Simulation summary

## Na2CuSnCl6 (space group R3)
optB88-vdW results
computed energy band gap: 0.00 eV